First-principles data

Compound & Space group & Theory & Result \\
\hline
Ac2B4O9 & P-1 & r2SCAN & formation energy -3.10 eV per atom \\
Sc2CS & R-3m & r2SCAN & reflectance (450 nm) 36 %; reflectance (550 nm) 39 %; reflectance (633 nm) 38 %; reflectance (650 nm) 38 % \\